| Compound | Space group | Method | Result |
|---|---|---|---|
| Mn2Pt2O7 | Fd-3m | r2SCAN+U | avg. Bader charge (Mn) 1.76 e; avg. Bader charge (Pt) 1.71 e; avg. Bader charge (O) -0.99 e |
| Zr2Ru5Si3 | Cmc21 | r²SCAN | avg. Bader charge (Zr) 1.67 e; avg. Bader charge (Ru) -0.86 e; avg. Bader charge (Si) 0.33 e |
| K4TlF5 | I4/m | r²SCAN | avg. Bader charge (K) 0.87 e; avg. Bader charge (Tl) 0.81 e; avg. Bader charge (F) -0.86 e |
| La3GeP | Pmmn | r2SCAN+rVV10 | avg. Bader charge (La) 1.27 e; avg. Bader charge (Ge) -1.93 e; avg. Bader charge (P) -1.88 e |
| K2AgCu3F12 | Cm | r²SCAN | avg. Bader charge (K) 0.93 e; avg. Bader charge (Ag) 1.29 e; avg. Bader charge (Cu) 1.67 e; avg. Bader charge (F) -0.68 e |
| TaCoRuSn | F-43m | r²SCAN | avg. Bader charge (Ta) 1.18 e; avg. Bader charge (Co) -0.21 e; avg. Bader charge (Ru) -1.20 e; avg. Bader charge (Sn) 0.22 e |
| Fr2KAmF6 | Fm-3m | r²SCAN | avg. Bader charge (Fr) 0.93 e; avg. Bader charge (K) 0.89 e; avg. Bader charge (Am) 2.24 e; avg. Bader charge (F) -0.83 e |
| Ag2TeS3 | Cc | r²SCAN | avg. Bader charge (Ag) 0.45 e; avg. Bader charge (Te) 1.20 e; avg. Bader charge (S) -0.70 e |